When Sc_{Al} in zinc-blende aluminum arsenide (F-43m, No. 216) is calculated with DFT-r2SCAN, the Bader charge of the Sc atom (defect charge 0) is 1.68 e.
We ran ωB97M-V//ωB97X-D3(BJ) on the gas-phase dissociation TaCl4(dmae)⁺ → TaCl3(dmae)⁺ + Cl (dmae: 2-dimethylaminoethoxo) (remark: not checked against measurements) and found that its dissociation energy at 0 K is 0.63 eV.
When gaseous As(vinyl)3 (name: trivinylarsine) is calculated with ωB97M-V//ωB97X-D3(BJ), the change in the cation's energy on relaxing from the neutral's geometry is -0.76 eV.
When the reaction Si-F + HF → Si-F + HF of one molecule with one Si-F bond in fluorinated silicate glass (SiOF) containing 7 at.% F (Si36F8O68 cell) (at one 1.59 Å bond picked for a low product, with the attacked Si bonded to 1 F and 3 O, and the leaving F to 1 Si) is calculated with r2SCAN+rVV10 (remark: barely checked against measurements; the glass is a bond-switching model; probably about 0.2 eV too low, to judge by coupled cluster on molecules), the transition-state energy (relative to the free gas and the empty glass) is 1.14 eV and the activation barrier (from the molecule's lowest state beside the bond) is 1.62 eV.
We ran ωB97X-D3(BJ) on gaseous GaMe(SMe)⁺ (singlet, cation of: (methanethiolato)(methyl)gallium) and found that its Hirshfeld charge on the Ga atom is 0.77 e, its Hirshfeld charge on the methyl ligand is 0.08 e and its Hirshfeld charge on the methanethiolato ligand is 0.15 e.
When RuO4 on Ru(0001) with one hcp-hollow O per four surface Ru atoms in a (2×2) arrangement (coverage 0.99 per nm², intact) is calculated with rev-vdW-DF2 (remark: partly dissociated, with a bond stretched by over 18%; at best metastable, as a reacted form is lower in r2SCAN+rVV10), the shortest bond from adsorbate O to surface Ru is 2.09 Å.
When a single Mo adatom on W(110) with Sb in a quarter of its top layer is calculated with r2SCAN+rVV10 (remark: this method missed its lab check on metal adatoms; the added element's arrangement is assumed; one such structure, met by chance), the adsorption energy from the free atom, once it has entered or rearranged the surface is -7.233 eV.
We ran rev-vdW-DF2//r2SCAN+rVV10 on trihydrido(trimethylamine)aluminium adsorbed on bare (111) face of copper (0.88 nm² cell) (remark: this method missed its lab check on desorption) and found that its molecular adsorption energy (negative if bound) is -1.48 eV.
We ran CCSD(T)//ωB97X-D3(BJ) on gaseous CuF(OH) (name: fluoro(hydroxo)copper) (remark: not checked against measurements; a ground state's spin is unsure) and found that its adiabatic ionization energy is 11.22 eV.
When an O atom (bonded to 3 In and 1 Zn; 2.45 Å from the defect) at an O vacancy holding one H (charge +1; as H on metal; the missing O was bonded to 2 In and 2 Zn; nearest metals In at 2.1 Å, In at 2.3 Å, Zn at 2.5 Å, Zn at 3.1 Å and In at 3.7 Å) in amorphous multicomponent oxide with In, Ga and Zn cations in a mole ratio of 2:1:2 is calculated with HSE06 on r2SCAN geometries (remark: such values missed their lab check; a learned potential made the glass), the quadrupole coupling C_Q of ¹⁷O is 2.48 MHz.
We ran HISS on N_O in amorphous In-Zn oxide (In:Zn = 1:1) (at an O site originally bonded to In at 2.10 Å, In at 2.14 Å, In at 2.17 Å, In at 2.18 Å) (remark: a learned potential made the glass; not checked against measurements, and a related check on crystals missed; one site in one model) and found that its transition level below conduction band (+1/-1) is 0.88 eV and its transition level above valence band (+1/-1) is 2.01 eV.
When the (C_{Si}–Zn_{Si}) defect complex in silicon-I (net spin 2 μB at charge 0 and 1 μB at charge -1) is calculated with DFT-HSE06 (remark: the spin is unsure), the mass-weighted displacement ΔQ between the charge states (0/-1) is 1.47 amu^½ Å and the largest displacement of an atom between the charge states (0/-1) is 0.10 Å.
When gaseous Zr(NMe2)(OH) (name: (dimethylamido)(hydroxo)zirconium) is calculated with ωB97M-V//ωB97X-D3(BJ) (remark: a ground state's spin is unsure; spin-contaminated), the electronic energy of the triplet relative to the singlet is 0.11 eV.
We ran HSE06 ΔSCF on a C atom (bonded to 1 C at 1.37 Å and 2 Si at 1.79 to 1.80 Å; bonded to the added C; 3.3 Å into the 4H-SiC from the interface at the Si face (0001) of 4H-SiC) at interstitial C (charge 0; spin moment 2 μB; 4.2 Å into the 4H-SiC from the interface at the Si face (0001) of 4H-SiC) in a stack of SiO2 on 4H-SiC(0001) and (000-1) (remark: atoms' shifts narrowly missed their lab check; one small model of the interface; the mean of any spin-split line) and found that its core-level C 1s binding-energy shift (relative to the mean line inside the 4H-SiC without the defect) is -0.25 eV.
We ran DFT-HSE06 on N on O's site in amorphous Ga2O3 (at an O site originally bonded to Ga at 1.81 Å, Ga at 1.89 Å, Ga at 1.90 Å) (remark: a learned potential made the glass; not checked against measurements, and a related check on crystals missed; a single hole may be bound too weakly; one site in one model) and found that its effective correlation energy U is -0.04 eV.
When NH2 on Ir(111) with 1.9 preadsorbed MeCp ligands per nm² (1.61 nm² cell) is calculated with rev-vdW-DF2 (remark: this method missed its lab check on clean surfaces; the clean surface's cell may differ in width), the change in adsorption energy from the clean surface (positive if weaker) is 0.31 eV.